{"compound": "ZnReSiO₂N₂", "space_group": "P4̄m2, no. 115", "system": "(110) surface plane", "method": "r²SCAN", "γ_surf [J m-2]": 1.41}
{"compound": "MgZn(NH2)2F2", "space_group": "P21", "method": "HSE", "enthalpy of formation [eV atom⁻¹]": -1.25}
{"compound": "magnesium monosulfide", "space_group": "Pnma, no. 62", "method": "HSE", "calculated lowest direct bandgap [eV]": 4.31}
{"compound": "titanium disulphide", "space_group": "R3̄m, no. 166", "system": "(0001) surface plane", "method": "r²SCAN+rVV10", "VBM depth below vacuum [eV]": 6.08}